Computed values

[r2SCAN+rVV10] P21/c monoclinic phase of ZrO2 with Al dopants on 3.12% of cation sites and V co-dopants on 3.12%, fully relaxed, single Zr30AlVO64 SQS: ⟨Z*⟩ of Al = 3.52 e, ⟨Z*⟩ of Zr = 5.31 e, ⟨Z*⟩ of V = 5.49 e, ⟨Z*⟩ of O = -2.63 e
[r2SCAN-D4//ωB97X-D3(BJ)] an intermediate of the gas-phase protolysis WH2Cp2 + PH3 → WH(PH2)Cp2 + H2, singlet, whose only reacting bonds are the old W-H and the new W-P (remark: not checked against measurements): enthalpy at 298 K with respect to the infinitely separated reactants = 150.5 kJ mol⁻¹
[LDA on r2SCAN+rVV10 geometries] free-standing (001) slab of antipolar orthorhombic (Pbca) HfO2 with 6 cation layers, indexed on a 10.0 × 5.2 × 5.0 Å cell, bare, doped with 2 N for O and 1 O vacancy per 52 Å² cell, dopants in the second cation layer (remark: not checked against measurements; includes a move of the O vacancy to the surface): ΔE_sol (reactant NH3, product H2O) = 2.592 eV per N, vacuum-level offset of the doped film minus that of the undoped film (dopant-side face relative to the opposite face) = -0.09 eV
[r2SCAN] amorphous gallium zinc oxide with an atomic Ga:Zn ratio of 2:1, Ga atom (neighbours O at 1.83, 1.85 and 1.94 Å; nearest metal Zn at 2.84 Å; 1.85 Å from the defect) with the most spin in its sphere at an O vacancy (charge +1; the missing O was bonded to 2 Ga and 1 Zn; nearest metals Ga at 1.9 Å, Zn at 2.5 Å, Zn at 2.9 Å, Ga at 3.2 Å and Ga at 3.5 Å) (remark: not checked against measurements; a learned potential made the glass; this method's Ga and In couplings were 30 to 70% too small in two measured radicals; the isotropic part lacks core polarization; this form is never the stable one in HSE06): ⁶⁹Ga isotropic hyperfine coupling constant = 2771 MHz, gallium-69 principal hyperfine value of least magnitude = 2702 MHz, intermediate-magnitude principal value of the ⁶⁹Ga hyperfine tensor = 2703 MHz, largest-magnitude ⁶⁹Ga A-tensor principal component = 2908 MHz
[LC-ωPBE-D3(BJ)/SMD//B3LYP-D4] cleavage of the Si–N bond by H3PO4 in water for the SiF3-NHSi(CH3)3 cluster model of SiCN, with 3 extra explicit water molecules and 1 M etchant, via an associative route other than the lowest route identified (remark: this method missed its lab check; rough, as a constrained structure stands in for a saddle; ωB97M-V's Si-N barriers are far below those from measured etch rates): ΔG‡ at 25 °C (maximum rise in G from the reactants or any prior minimum) = 70.2 kJ mol⁻¹
[HSE06] interstitially incorporated O close to where the SiO2 film meets the 4H-SiC(11-20) substrate, 1.7 Å into amorphous SiO2 from interface 1, bonded to 1 O + 1 Si at charge 0 and to 2 Si at charge -2 (remark: one site in one model; its rebonding leaves an atom further out short of a bond; its depth differs with its charge; this method missed its lab check; includes rebonding): ΔQ = (Σ mi ΔR_i²)^½ between charge states 0 and -1 = 19.6 amu^½ Å
[r2SCAN ΔSCF on r2SCAN+rVV10 geometries] hydroxylated wurtzite ZnO(0001) (5.6 bridging OH/nm²), surface O atom (bonded to 2 H and Zn; donating an H bond to O; 0.6 Å above the adsorbate-free surface's top heavy atom) beside intact adsorbed acetylacetone (enol), surface coverage 0.92 nm⁻² (remark: the slab has an unscreened polarization field; at best metastable, as a reacted form is lower; a bond of the surface opens): ΔBE_final(O 1s) vs. substrate peak = 1.76 eV
[RPBE//rev-vdW-DF2] AlH2Cl adsorbed on the ZrAl3(110) surface, D0₂₃ structure, Al-terminated (remark: the same calculation in rev-vdW-DF2 missed its lab check): ΔE_ads (negative for stable adsorption) = -1.69 eV, formation energy relative to Al(s), HCl(g) and H2(g) = -1.90 eV
[LDA on r2SCAN+rVV10 geometries] a free-standing (-111) film of 6 cation layers cut from monoclinic (P21/c) ZrO2, bare, doped with 1 Zn for Zr and 1 O vacancy per 44 Å² cell, dopants in the second cation layer (remark: not checked against measurements): energy of solution with wurtzite ZnO as reactant and monoclinic ZrO2 as product = 1.727 eV per Zn, vacuum-level offset of the doped film minus that of the undoped film (dopant-side face relative to the opposite face) = -0.01 eV
[ωB97X-D3(BJ)] homogeneous gas reaction in which TiF4 and SnCl4 swap ligands to yield TiClF3 and SnCl3F: length of the reacting Ti–F bond in the first reactant = 1.74 Å, MBO of the reacting Ti–F bond in reactant 1 = 0.98, net charge on the Ti atom in reactant 1 by Hirshfeld partitioning = 0.84 e, r(Sn-Cl) for the reacting bond of reactant 2 = 2.28 Å, Mayer bond order of the reacting Sn-Cl bond in the second reactant = 1.04, net atomic charge of Sn in the second reactant from Hirshfeld analysis = 0.56 e
[LAK on r2SCAN geometries] amorphous indium gallium oxide with an atomic In:Ga ratio of 1:1, O atom (bonded to 3 Ga at 1.82 to 1.97 Å), non-defective cell, melt-quench realization 5 (remark: such values missed their lab check; a learned potential made the glass): C_Q (e²qQ/h) of ¹⁷O = 4.44 MHz
[r2SCAN+rVV10] polar orthorhombic (Pca21) Hf0.75Zr0.25O2 with Ba on 3.12% of the cation sites and compensating vacancies on 1.56% of the O sites, stress-free, one quasi-random Hf23Zr8BaO63 cell, uniform polarization reversal with the polar and spacer layers swapping roles (remark: not checked against measurements): energy of the polarization-reversed state with respect to the starting state, for a fixed dopant arrangement = 29.2 meV per formula unit, spontaneous polarization Ps (half the switched charge along c) = 48.9 μC cm⁻²
[LAK on r2SCAN geometries] amorphous indium gallium oxide with an atomic In:Ga ratio of 2:1, O atom (bonded to 2 In and 1 Ga; 2.99 Å from the defect) at an O vacancy holding one H (charge +1; as H on metal; the missing O was bonded to 2 In and 1 Ga; nearest metals In at 1.9 Å, Ga at 2.0 Å, In at 2.5 Å, In at 3.4 Å and In at 3.4 Å) (remark: such values missed their lab check; a learned potential made the glass): C_Q (e²qQ/h) of ¹⁷O = 3.88 MHz
[rev-vdW-DF2] HCOO/Rh(111) (methylcyclopentadienyl precoverage 1.9 nm⁻²), A = 1.57 nm²: net Bader charge of the adsorbate = -0.60 e, adsorbate-induced work function change = -0.03 eV, wavenumber of the stiffest harmonic adsorbate mode = 2893 cm-1
[rev-vdW-DF2] amorphous InGaZnO4 with 6.9 OH/nm², band of the O-H stretch of OH bonded to Ga (one mode per cell) at the reacting site after the step O-Si(SiCl3)Cl2* + H2O → O-Si(SiCl3)Cl(OH)* + HCl (earlier: Si2Cl6 binds at O-H and loses Cl as HCl; SiCl3 = trichlorosilyl), simulation cell of 1.2 nm² (remark: such values missed their lab check in r2SCAN+rVV10; one small patch, and a learned potential made the glass; the product may have lower forms): ω_harm = 3650 cm-1
[PBEsol on r2SCAN geometries] Si substituted at the Zr position in non-crystalline Zr41Si11N48, unweighted average over sites (remark: not checked against measurements; a learned potential made the glass): substitutional defect formation energy (bulk Si and bulk Zr reservoirs) = 2.23 eV
[PBEsol on HSE06 geometries] Si2N2O (Cmc21), Al on Si's site next to P on Si's site, charge +1, spin 1/2, about C1 symmetry, nucleus: Si with 1 O at 1.61 Å and 3 N at 1.70 to 1.77 Å, 1.77 Å from the atom with the most spin: local spin population from Voronoi analysis = -0.004 electrons
[B2GP-PLYP-D3(BJ)//ωB97X-D3(BJ)] gas-phase dissociative electron attachment e⁻ + LaCp2(SH) → LaCp2 + SH⁻ (remark: not checked against measurements): thermochemical threshold at 0 K = 1.93 eV
[harmonic transition-state theory on rev-vdW-DF2] surface reaction CH2CHCH(ads) + O(ads) → CHCHCH(ads) + OH(ads) on Ir(100) (remark: this method missed its lab check on barriers): log10 of the site-normalized forward rate constant in s⁻¹ at unit coverages, 200 °C = 2.5, log10 of the site-normalized forward rate constant in s⁻¹ at unit coverages, 300 °C = 4.3, log10 of the site-normalized forward rate constant in s⁻¹ at unit coverages, 400 °C = 5.7, 300 °C reverse rate constant per site at unit coverages, log10(k/s⁻¹) = -0.4
[r2SCAN on HSE06 geometries] AlN (aluminum nitride), Sb substituting for N (Sb_N), charge +3, spin 3/2, about C3v symmetry, nucleus: N with 4 Al at 1.83 to 1.92 Å, 3.17 Å from the atom with the most spin, mean of 6 alike (remark: the ground state is unsure; the sign means little, as η is near 1): CQ(¹⁴N) = -0.32 MHz
[HISS] a-In-Mg-O (In:Mg = 5:1) containing an H_i defect (remark: a learned potential made the glass; leaves out levels buried in the valence band): σ_sites of the occupied KS H level, charge -1 = 0.23 eV
[r2SCAN+rVV10] a single Ge adatom on monolayer h-BN: nearest-neighbour distance to B at the saddle point for the most facile hop = 2.98 Å, transition-state height above the clean surface's topmost atom, for the lowest-barrier hop = 2.84 Å, Bader charge at the transition state of the lowest-barrier hop = 0.00 e, absolute Hirshfeld spin moment of the adatom at the saddle point of the easiest hop = 1.78 μB
[ωB97M-V//r2SCAN+rVV10] pristine InP(110) surface, reaction H2S → SH* + H* (dissociative adsorption), surface supercell of 1.47 nm² (remark: r2SCAN+rVV10 missed its lab check on barriers): activation barrier relative to the adsorbed state = 1.08 eV, saddle-point energy relative to the separated reactants = 0.28 eV, reverse barrier height Eb,rev = 1.46 eV
[rev-vdW-DF2] MoHCp(CO)3 adsorbed on Mo(110) precovered with 11.4 O per nm², A = 1.75 nm² (remark: a bond is so stretched that an adsorbate may be little more than its pieces; it may split as it lands; the layer has a lower arrangement that the search missed): net Bader charge of the adsorbate = -1.16 e, adsorbate-induced work function change = -0.69 eV, wavenumber of the stiffest harmonic adsorbate mode = 3156 cm-1